- monoclinic Mg-Cu compound MgCu₅ (110) (#12), 10.0 Å thin film: PBEsol specific surface energy 1.7 J m⁻²
- monoclinic cadmium mercury telluride CdHg₂Te₃ (010) (#9), 6.9 Å thin film: PBEsol+D3 (remark: doubtful: it includes the strain energy of another functional's geometry) specific surface energy 0.4 J m⁻²
- YMn2Ga4 (I4/mmm), (101) surface, 8.0 Å film: r²SCAN+rVV10 specific surface energy 1.2 J m⁻²
- CuFeSb (R3m), (11-20) surface, 6.1 Å film: SevenNet-l3i5 (machine-learned potential) (remark: doubtful: the cells may differ in a second way, such as a distortion that only some of them made, so their differences needn't come from the stated change) specific surface energy 0.6 J m⁻²
- tetragonal La-Cu compound La₃Cu₂ (101) (#139), 3.6 Å thin film: MACE-MPA-0 (machine-learned potential) specific surface energy 0.8 J m⁻²
- rhombohedral magnesium vanadium nitride MgVN₂ (101̄0) (#166), 5.0 Å thin film: r2SCAN specific surface energy 2.2 J m⁻²
- Co2NiGa3 (P4/mmm), (110) surface, 7.9 Å film: PET-OMat-S (machine-learned potential) specific surface energy 1.3 J m⁻²
- hexagonal ScSH (112̄0) (#187), 6.9 Å thin film: PET-OMAD-S (machine-learned potential) specific surface energy 1.4 J m⁻²
- IrIn2O6 (Pnnm), (001) surface, 17.4 Å film: PBEsol specific surface energy 1.3 J m⁻²
- cubic manganese cobalt silicide Mn₃CoSi (001) (#198), 11.9 Å thin film: PBEsol (remark: doubtful: the cells may be in different spin or electronic states, so their differences needn't come from the stated change) specific surface energy 2.8 J m⁻²
- tetragonal CsReO₄ (001) (#141), 11.0 Å thin film: LDA specific surface energy 0.2 J m⁻²
- orthorhombic titanium tungsten silicide TiWSi (001) (#62), 8.0 Å thin film: LDA (remark: doubtful: it includes the strain energy of another functional's geometry) specific surface energy 2.9 J m⁻²
- tetragonal Mg-Pt-In compound MgPtIn₄ (100) (#140), 10.3 Å thin film: vdW-DF2 (remark: doubtful: it includes the strain energy of another functional's geometry) specific surface energy 0.3 J m⁻²
- hexagonal Mg-Cu-In compound MgCu₂In (112̄0) (#194), 10.9 Å thin film: PBEsol specific surface energy 1.2 J m⁻²
- cubic Ti-Pd-Cu-In compound TiPdCuIn (110) (#216), 8.9 Å thin film: LDA (remark: doubtful: it includes the strain energy of another functional's geometry) specific surface energy 1.9 J m⁻²
- orthorhombic Ba-Cu-Ga compound BaCu₂Ga₅ (010) (#71), 10.6 Å thin film: HSE12s (remark: doubtful: it includes the strain energy of another functional's geometry) specific surface energy 0.9 J m⁻²